tetragonal Ti3VMn4 (#123), v_Ti⁰ center (site 1 of 2), 32-atom host supercell, chemical potentials taken from the elemental phases
functional: PBEsol
remark: doubtful: the cells may be in different spin or electronic states, so their differences needn't come from the stated change
energy of formation: 4.66 eV

WV3Se8, v_Se⁰ center (site 4 of 4) in a sheet, 36-atom host supercell, chemical potentials taken from the elemental phases
functional: MACE-MPA-0 (machine-learned potential)
energy of formation: 1.52 eV

monoclinic In5P3Sb2 (#5), P_Sb⁰ center, 40-atom host supercell, chemical potentials taken from the elemental phases
functional: r2SCAN
energy of formation: -0.19 eV

Zr4GaSnN2 (P-6m2), neutral N vacancy, 32-atom cell, from the pure elements
functional: PBEsol
remark: doubtful
energy of formation: 4.55 eV

In2AlSb3 (Pmmn), neutral Al interstitial, 24-atom cell, from the pure elements
functional: PBEsol
energy of formation: 0.85 eV

hexagonal PdAu3Cu2In3 (#189), Cu_i⁰ center, 27-atom host supercell, chemical potentials taken from the elemental phases
functional: PBEsol
remark: doubtful
energy of formation: 0.61 eV

monoclinic Ag5BiTe6 (#12), Te_i⁰ center, 36-atom host supercell, chemical potentials taken from the elemental phases
functional: PET-OMat-S (machine-learned potential)
energy of formation: 0.91 eV

rhombohedral Al4PSb3 (#160), V_Sb⁰ center (site 3 of 3), 32-atom host supercell, chemical potentials taken from the elemental phases
functional: PBEsol
energy of formation: 3.27 eV

cubic ZrIr2Zn (#225), Zn_Ir⁰ center, 32-atom host supercell, chemical potentials taken from the elemental phases
functional: HSE06
remark: doubtful: it includes the strain energy of another functional's geometry
energy of formation: 1.62 eV

MgCu6Zn6 (P6/mmm), neutral Mg-on-Zn antisite (15-fold site), 39-atom cell, from the pure elements
functional: r2SCAN
energy of formation: -0.17 eV

InGa5AlAs7 (R3m), neutral As vacancy (site 4 of 7), 42-atom cell, from the pure elements
functional: r2SCAN+D3(BJ)-ATM
remark: doubtful: it includes the strain energy of another functional's geometry
energy of formation: 3.66 eV

HfZr2NbN4 (I-4m2), neutral Nb-on-Zr antisite (site 1 of 2), 32-atom cell, from the pure elements
functional: PET-MAD-S 1.6 (machine-learned potential)
energy of formation: 1.62 eV

HfNb2TiO8 (Pmm2), neutral Ti-on-Nb antisite (site 1 of 2), 24-atom cell, from the pure elements
functional: PBEsol
energy of formation: -1.80 eV

monoclinic Zn6S3Se2Te (#8), V_S⁰ center (site 1 of 3), 36-atom host supercell, chemical potentials taken from the elemental phases
functional: r2SCAN
energy of formation: 3.99 eV

tetragonal Zr3Pd4Sb4 (#121), Zr_Sb⁰ center (site 1 of 2), 33-atom host supercell, chemical potentials taken from the elemental phases
functional: HSE06
remark: doubtful: it includes the strain energy of another functional's geometry
energy of formation: 4.01 eV

trigonal Hf6VSb2 (#157), neutral vanadium-on-Sb antisite defect, 27-atom host supercell, chemical potentials taken from the elemental phases
functional: PET-MAD-S 1.6 (machine-learned potential)
energy of formation: 2.94 eV